Calculated properties

Q: What does HISS give for the (101) surface plane of Ca-Au-Bi compound CaAuBi2 in P4/nmm (12.6 Å film)?
A: The density of states within about 0.2 eV of the Fermi level is 0.304 states/eV per atom.

Q: What does r²SCAN give for the (010) surface plane of molybdenum ruthenium germanide (MoRuGe4) in P21/m (3.5 Å film)?
A: The surface energy is 1.37 J/m2.

Task: estimate the HSE03 result for a nanosheet of TaMoS2Te2 in Pm (3 layers).
Answer: calculated band gap 0.00 eV

Task: estimate the MACE-MPA-0 (machine-learned potential) result for Zn incorporated on the Cu sublattice in rubidium copper tantalum selenide (Rb2CuTaSe4) in P-1 (1 in 4).
Answer: substitution energy -0.10 eV